Calculated properties

r²SCAN+rVV10 with HSE06 band edges predicts that a BaMg2P2(10-11)/InP(110) stack has a valence offset (film less substrate) of 0.0830 eV and a conduction offset (film less substrate) of 0.458 eV.
r²SCAN+rVV10 with HSE06 band edges gives R-3m KDyS2(10-14) on F-43m CdS(110) (remark: 4f levels left out) a valence offset (film less substrate) of -0.389 eV and a conduction offset (film less substrate) of 0.662 eV.